Formula  Symmetry  System  Theory  Remark  E_vac − E_F [eV]
PdAuIn2  P4/mmm, #123  (110) facet, 4.7 Å thick film  r²SCAN+SOC  doubtful: the k-mesh, or the interpolation on it, may be too coarse  4.5
Ti3CrN4  R-3m, #166  (11-20) facet, 5.9 Å thick film  DFT (r2SCAN)  doubtful  3.6
LaRh2CoGa4  R-3m, #166  (11-20) facet, 6.2 Å thick film  hybrid DFT (HSE06)  -  4.1
Ti3CoSi2  Pnnm, #58  (001) facet, 11.2 Å thick film  DFT (r2SCAN)  -  4.1
TiAl3  -  (111) slab, approximately 11 Å thick  DFT (LDA)  -  4.6
MgZrPdAg  F-43m, #216  (110) facet, 13.9 Å thick film  hybrid DFT (HSE06)  -  3.8
LaCoBN  P4/nmm, #129  (100) facet, 12.9 Å thick film  DFT (PBEsol)  -  3.1
La6C2N  C2/m, #12  (010) facet, 5.5 Å thick film  vdW-DF-C09  -  1.7